First-principles data

Calculations on Si substituting for P (next to 1 B) in GaBPSb [Cm] (1 in 6) with hybrid DFT (HSE06) yield an average DOS within approximately ±0.4 eV of the Fermi level of 0.096 states/eV per atom.